Computed values

1. NiGeSbO6 [P-31c, #163]: r2SCAN+U phonon band centre 385 cm⁻¹, Debye temperature from the mean phonon frequency 739 K, largest phonon band gap 28 cm⁻¹, zero-point vibrational energy 71.6 meV per atom, cv at 298 K 0.475 J g⁻¹ K⁻¹
2. Sr2CaPtO6 [P2_1/c, #14], temperature: 600 K: r2SCAN meta-GGA lattice thermal conductivity (κl) along [100] 1.3 W/mK, κL along b 1.4 W/mK, κph ∥ c 1.5 W/mK
3. Ba4GaTaO8 [Cmmm, #65]: r2SCAN meta-GGA minimum Ga–O interatomic distance 1.97 Å, minimum Ta–O interatomic distance 1.99 Å, minimum Ba–O interatomic distance 2.70 Å
4. BaGaSnH [P3m1, #156]: r2SCAN meta-GGA cv at 298 K 0.242 J g⁻¹ K⁻¹